DFT results

When yttrium at the aluminum position in InAl3As4 [P-43m, no. 215] (atomically ordered alloy) is calculated with DD-RSH-CAM, the only thermodynamically stable charge state is 0.00 e.
We ran DD-PBE0 on HSE06 geometries on sodium at the magnesium position neighboring nitrogen at the oxygen position in B1 MgO (charge 0, spin 1, about C2v symmetry, nucleus: O with 6 Mg at 2.09 to 2.13 Å, 2.92 Å from the atom with the most spin, mean of 4 alike) and found that its ¹⁷O Fermi contact term is -2.94 MHz, its anisotropic part b of the ¹⁷O hyperfine interaction (A∥ = a_iso + 2b) is -2.97 MHz, its quadrupolar coupling constant χ of oxygen-17 is 0.52 MHz and its integrated spin magnetization in the atom's Voronoi volume is 0.029 electrons.
We ran HSE on a Ga dangling bond (backed by three N) near the interface of SiO2 on the polar faces of Al0.25Ga0.75N (0.6 Å into the Al0.25Ga0.75N from interface 1, the metal face, (0001), of Al0.25Ga0.75N against SiO2, total charge 0, reaction: among the atoms of Ga• + HCl, a step that breaks Ga-Cl, Ga-H, Ga-O and Cl-H and forms Al-Cl and O-H) (remark: one path at one site in one model; not checked against measurements) and found that its energy change of the reaction (products minus reactants) is -1.00 eV.
We ran optB88-vdW//rev-vdW-DF2 on the reaction cyclo[CCCCHCH]* → CCHCHCC* on Al-terminated D023-ZrAl3(110) (remark: not checked against measurements) and found that its ΔE of reaction with adsorbates at infinite separation is 0.21 eV.
We ran LAK on r2SCAN geometries on 3C-SiC (F-43m) with Tl on 1.56% of the C sites (7.6×10²⁰ cm⁻³) (periodic array of neutral dopants, at the undoped r2SCAN lattice, no spin-orbit coupling) (remark: not checked against measurements) and found that its calculated E − E_VBM of the second-lowest minority-spin impurity band in the gap, band average is 2.00 eV, its calculated bottom of the second-lowest minority-spin impurity band in the forbidden gap, referenced to the valence band top is 1.84 eV, its calculated top edge of the second-lowest spin-minority impurity band in the band gap relative to the valence band maximum is 2.19 eV, its occupation fraction of the 2nd-lowest minority-spin gap-state band is 50 %, its Tl character of the second-lowest minority-spin in-gap impurity band is 31 % and its contribution from atoms neighbouring the Tl impurity to the second-lowest-lying minority-spin defect band in the gap is 26 %.
When an I atom (bonded to Si of the surface) of reacted HfI4 (split into HfI2 (on Ni and Si), I (on Ni) and I (on Si)) on bare, unpassivated NiSi(010) (space group No. 62, Pnma setting, b shortest) (θ = 0.89 nm⁻²) is calculated with r2SCAN on r2SCAN+rVV10 geometries (remark: the thin slab distorts; the surface is metastable, as it has a lower form; other products may be lower), the atoms-in-molecules (AIM) charge on I in the ground state is -0.43 e, the Bader charge on core-ionised I, counting the hole's positive charge is 0.01 e and the screening electrons gained by the adsorbate with the core hole (Bader count, which overstates charge transfer) is 0.68.
We ran HSE on C on Si's site with added H near the interface of pseudomorphic Si0.75Ge0.25 on Si(001) (3.4 angstroms inside the silicon from interface 1) (remark: one site in one model) and found that its spin-only total magnetic moment of the supercell, charge state 0 is 1 μ_B and its Hirshfeld spin population of the most spin-polarized atom, Si, charge state 0 is 0.44 μ_B.
When an O vacancy (charge +2; 2.7 Å into the amorphous SiO2 from the interface; nearest its centre are Si at 2.3 Å, O at 2.4 Å and O at 2.6 Å) in a stack of a-SiO2/1L-MoS2 heterostructure is calculated with PBEsol on HSE06+D3(BJ) geometries (remark: atoms' shifts narrowly missed their lab check; one small model of the interface; atoms move off their sites; not converged with the cell's size), the initial-state Si 2p BE shift due to the defect for the atom with the 2nd highest of 3 distinct values 3.9 Å from its center is 1.26 eV, the initial-state Si 2p core-level shift (CLS) in binding energy due to the defect for a single atom at 3.9 Å from its centre (highest in value of 3 inequivalent sites there) is 1.90 eV, the change in O 1s binding energy on introducing the defect (initial-state model, single atom, lower in value of 2 kinds of site 4.0 Å from the defect centre) is 1.44 eV and the initial-state contribution to the defect-induced O 1s binding-energy shift ΔE_B of an individual atom 4.0 Å from the defect center (algebraically higher of 2 distinct shifts at that distance) is 2.45 eV.
When an O atom (of a hydroxyl; neighbours Ga at 1.84 Å (which has 4 O), Ga at 1.89 Å (5 O); H at 1.027 Å; 1.03 Å from the defect) at interstitial H (charge +1; as a hydroxyl; nearest metals Ga at 2.3 Å, Ga at 2.5 Å, In at 2.8 Å, Ga at 2.8 Å and In at 3.3 Å) in amorphous In-Ga mixed oxide with a molar In-to-Ga ratio of 1:5 is calculated with r2SCAN with half a core hole (remark: such values missed their lab check; a learned potential made the glass; includes a lasting rearrangement of the glass), the O K-edge XANES onset shift (same atom, with defect minus without) is 0.85 eV and the ΔE_centroid (O K-edge XAS, relative to the same atom without the defect) is 1.71 eV.
We ran r2SCAN on r2SCAN+rVV10 geometries on a surface Si atom (bonded to 4 N, and to O of the adsorbate; 1.6 Å below the adsorbate-free surface's top heavy atom) beside intact adsorbed EtOH on amorphous Si3N4 slab with 4.3 F/nm² and 4.3 NH/nm² on its surface (θ = 0.86 nm⁻²) (remark: one small patch, and a learned potential made the glass; the surface is metastable, as it has a lower form) and found that its atoms-in-molecules (AIM) charge on Si in the ground state is 3.08 e and its Bader charge on core-ionised Si, counting the hole's positive charge is 2.92 e.
When calcium at the aluminum position neighboring carbon at the oxygen position in α-Al2O3 [R-3c, no. 167] (charge state +1) is calculated with r²SCAN, the Bader charge of one O atom 2.7 Å from the defect center (lower value of the 2 types at that distance) is -1.68 e, the O QTAIM charge (single atom, 2.7 Å from the defect centre, higher-valued of 2 site types there) is -1.62 e, the Bader charge on a single O atom at 2.8 Å from the defect centre is -1.64 e, the mean Bader charge on 2 O atoms at 2.9 Å from the defect centre is -1.68 e, the Bader charge on a single O atom at 3.0 Å from the defect centre is -1.69 e and the Bader charge on a single O atom at 3.2 Å from the defect centre is -1.62 e.
When the reaction Ga-O-H* + ZrCl4 → Ga-O-ZrCl3* + HCl (next cycle's ligand exchange; following O-H* + GaMe3 → O-GaMe2* + CH4 and then O-GaMe2* + H2O → O-GaMe(OH)* + CH4 and then O-GaMe(OH)* + H2O → O-Ga(OH)2* + CH4; the grafted Ga is bonded to one O and one OH of the surface) on α-cristobalite SiO2(101) surface with 4.9 single silanol groups/nm² (cell area 1.63 nm²) is calculated with HSE06-D3(BJ)//r2SCAN+rVV10 (remark: not checked against measurements; the starting surface has a lower form), the adsorption energy E_ads of the reactant (negative = exothermic) is -1.80 eV, the ΔE_rxn (separated reactants → separated products) is -0.50 eV, the E_rxn at the preferred site among those considered (non-interacting reactants to non-interacting products) is -0.75 eV, the ΔE (separated reactants → adsorbed products, before desorption) is -0.80 eV and the E_des of the gas-phase product is 0.30 eV.